First-principles data

We ran HSE06 hybrid DFT on an Os_Al center in wurtzite AlN [P6_3mc] (charge +3, spin 1, about C3v symmetry, nucleus: Al with 4 N at 1.85 to 2.00 Å, 3.21 Å from the atom with the most spin, mean of 6 alike) and found that its quadrupole coupling constant C_Q(²⁷Al) is 12.3 MHz, its quadrupolar asymmetry parameter η_Q is 0.31, its ∫(ρ↑ − ρ↓) dV over the atom's Voronoi cell is 0.010 electrons, its s-orbital spin population in the atom's PAW sphere is 0.001 electrons, its p-projected spin magnetization within the atom's PAW sphere is 0.005 electrons and its atomic d spin population ρ_d (PAW sphere) is 0.002 electrons.